{"formula": "tetragonal Ac2NHTe", "sg": "I-4m2", "xc": "r2SCAN", "effective mass of holes in the a–b plane [m_e]": 0.71}
{"formula": "monoclinic C4H14ClErO9", "sg": "C2/c", "xc": "r2SCAN+rVV10", "m* of holes at 9° from the a-axis [m_e]": 1.8, "hole effective mass along b [m_e]": 2.8, "m* of holes at 9° from the normal to (001) [m_e]": 6.5}
{"formula": "C6H6CuN5", "sg": "Pmmn", "xc": "r2SCAN+rVV10", "effective hole mass parallel to a [m_e]": 1.7, "hole effective mass along [001] [m_e]": 8.6, "hole effective mass along b [m_e]": 33}
{"formula": "orthorhombic dicesium trisulfide", "sg": "Cmc21", "xc": "r2SCAN+rVV10", "hole effective mass along [001] [m_e]": 4.1, "effective hole mass parallel to a [m_e]": 6.9, "hole effective mass along b [m_e]": 14}
{"formula": "tetragonal Cs2NbI5Br", "sg": "I4mm", "xc": "r2SCAN+rVV10", "effective mass of holes in the a–b plane [m_e]": 5.6, "hole effective mass along [001] [m_e]": 24}
{"formula": "K2PbUBr8", "sg": "P2/m", "xc": "r2SCAN+U", "hole effective mass along [101] [m_e]": 0.63, "hole effective mass along b [m_e]": 1.7, "effective mass of holes at an angle of 6° to [10−1] [m_e]": 24}
{"formula": "tetragonal Li4SBr2", "sg": "P4122", "xc": "r2SCAN", "effective mass of holes in the a–b plane [m_e]": 14, "hole effective mass along [001] [m_e]": 1.9}
{"formula": "alpha-beryllium chloride", "xc": "r2SCAN+rVV10", "effective hole mass parallel to a [m_e]": 2.5, "hole effective mass along [001] [m_e]": 2.6, "hole effective mass along b [m_e]": 30}
{"formula": "orthorhombic gallium vanadate", "sg": "Cmcm", "xc": "r2SCAN", "effective hole mass parallel to a [m_e]": 1.3, "hole effective mass along b [m_e]": 2.0, "hole effective mass along [001] [m_e]": 3.5}
{"formula": "monoclinic CsRb(NO3)2", "sg": "C2/c", "xc": "r2SCAN", "effective mass of holes at an angle of 3° to [101] [m_e]": 9.5, "hole effective mass along b [m_e]": 11, "effective mass of holes at an angle of 9° to [10−1] [m_e]": 40}
{"formula": "beta-strontium aluminate", "sg": "P63", "xc": "r2SCAN", "effective mass of holes in the a–b plane [m_e]": 9.5, "hole effective mass along [001] [m_e]": 2.4}
{"formula": "orthorhombic lithium hydrazinium fluoroberyllate", "sg": "Pna21", "xc": "r2SCAN", "hole effective mass along [001] [m_e]": 2.2}
{"formula": "monoclinic LN", "sg": "C2/c", "xc": "r2SCAN", "valence-band hole effective mass at an angle of 3° to c [m_e]": 2.3, "hole effective mass along b [m_e]": 4.5, "hole effective mass mh* at 3° from the (100) normal [m_e]": 4.9}
{"formula": "monoclinic Na2SrPuS4", "sg": "P2/m", "xc": "r2SCAN", "hole effective mass along b [m_e]": 0.79, "effective mass of holes at an angle of 6° to [10−1] [m_e]": 2.8, "effective mass of holes at an angle of 4° to [101] [m_e]": 6.1}
{"formula": "triclinic SbP4O12", "sg": "P-1", "xc": "r2SCAN", "effective mass of holes at an angle of 4° to [101] [m_e]": 5.8, "effective mass of holes at an angle of 9° to [110] [m_e]": 25}
{"formula": "triclinic C10H13ClN4O3", "sg": "P-1", "xc": "r2SCAN+rVV10", "effective mass of holes at 11° to the b-axis [m_e]": 8.9, "hole effective mass mh* at 14° from the (100) normal [m_e]": 13, "m* of holes at 14° from the normal to (001) [m_e]": 15}